Calculated properties

* ErAcO3 (Pnma): r2SCAN meta-GGA (remark: 4f levels left out) DFT+SOC formation energy -3.807 eV/atom